Calculated properties

Calculations on the (100) surface of Ba2GaAsP (Pmmn) (8.6 Å film) with DFT (r2SCAN) yield a mean nearest-neighbour (NN) spacing of 2.674 Å, a slab thickness d between the centres of the outermost atoms of 8.531 Å and a minimum interatomic distance of 2.272 Å.
With BLYP, we obtain for monoclinic LaIrO4(001) (P2_1/c) (3.7 Å film) an EA of 3.5 eV.